GGA-PBEsol run on MnCo4 (110) surface (No. 87), 11.6 Å film (remark: doubtful) finished: surface energy σ = 3.30 J m⁻²